First-principles data

DFT-HSE06 gives neutral Vac<sub>Cl</sub> in Cs<sub>2</sub>BrClF<sub>2</sub> (I4mm, #107) (30-site supercell, all Δμ = 0 relative to the elemental phases) a formation enthalpy of 1.16 eV.

SevenNet-l3i5 (machine-learned potential) gives neutral Vac<sub>Ti</sub> (next to 12 Fe and 4 Ti) in AlFe<sub>8</sub>Ti<sub>3</sub> (R3m, #160) (36-site supercell, all Δμ = 0 relative to the elemental phases) a formation enthalpy of 3.16 eV.

MACE-MPA-0 (machine-learned potential) predicts that neutral C<sub>i</sub> in GaPdNb<sub>6</sub> (Pm-3, #200) (32-site supercell, all Δμ = 0 relative to the elemental phases) has a formation enthalpy of 0.99 eV.

DFT-PBEsol predicts that neutral Vac<sub>Ti</sub> in IrTiSi (P31m, #157) (27-site supercell, all Δμ = 0 relative to the elemental phases) has a formation enthalpy of 3.02 eV.

r2SCAN+D4 predicts that neutral Vac<sub>Ga</sub> in BiGaCsH (P3m1, #156) (36-site supercell, all Δμ = 0 relative to the elemental phases) (remark: doubtful) has a formation enthalpy of 1.40 eV.

PET-MAD-S 1.6 (machine-learned potential) gives a neutral Zr-on-Hf antisite (site 1 of 2) in Hf2Zr2TiN5 (I4mm) (50-atom cell, from the pure elements) a formation enthalpy of -0.15 eV.

DFT-PBEsol gives a neutral H interstitial in Mg4Sn3Ge3O16 (P3m1) (26-atom cell, from the pure elements) a formation enthalpy of 0.53 eV.

r2SCAN+rVV10+SOC predicts that neutral Vac<sub>Ge</sub> (site 1 of 2) in Ni<sub>2</sub>Ge (dinickel germanide) (P-62m, #189) (27-atom supercell, Ge-rich conditions) has a formation enthalpy of 2.55 eV.

DFT-r2SCAN predicts that a neutral Cu vacancy (site 1 of 3) in Cu3Zn (C2/m) (32-atom cell, Zn-rich) has a formation enthalpy of 0.86 eV.

DFT-PBEsol predicts that neutral Vac<sub>Al</sub> (14-fold site) in Al<sub>4</sub>AgCoRu<sub>2</sub> (R-3m, #166) (32-site supercell, all Δμ = 0 relative to the elemental phases) has a formation enthalpy of 2.81 eV.

DFT-r2SCAN gives neutral Al<sub>Ba</sub> (14-fold site) in Al<sub>6</sub>Ba<sub>5</sub> (P-6m2, #187) (33-atom supercell, Al-rich conditions) a formation enthalpy of 1.26 eV.

DFT-HSE06 predicts that neutral Vac<sub>N</sub> (6-fold site) in Zr<sub>6</sub>ScN<sub>8</sub> (Fm-3m, #225) (30-site supercell, all Δμ = 0 relative to the elemental phases) (remark: doubtful: it includes the strain energy of another functional's geometry) has a formation enthalpy of 4.08 eV.

rev-vdW-DF2 predicts that a neutral Se vacancy (site 1 of 3) in Hf3ZrSe3Te5 (P3m1) (48-atom cell, from the pure elements) (remark: doubtful: it includes the strain energy of another functional's geometry) has a formation enthalpy of 4.26 eV.

DFT (LDA) predicts that neutral Ti<sub>Al</sub> (site 2 of 3) in Al<sub>3</sub>Rh<sub>4</sub>Ti (P4/mmm, #123) (32-site supercell, all Δμ = 0 relative to the elemental phases) (remark: doubtful: it includes the strain energy of another functional's geometry) has a formation enthalpy of 0.83 eV.

r2SCAN+rVV10 predicts that neutral Vac<sub>Te</sub> (4-fold site) in Sc<sub>4</sub>SbTe<sub>4</sub> (C2/m, #12) (27-site supercell, all Δμ = 0 relative to the elemental phases) (remark: doubtful: it includes the strain energy of another functional's geometry) has a formation enthalpy of 3.90 eV.

DFT-HSE06 predicts that neutral Vac<sub>Pt</sub> in ZnPt<sub>2</sub>Rh (Cmmm, #65) (32-site supercell, all Δμ = 0 relative to the elemental phases) (remark: doubtful: it includes the strain energy of another functional's geometry) has a formation enthalpy of 2.15 eV.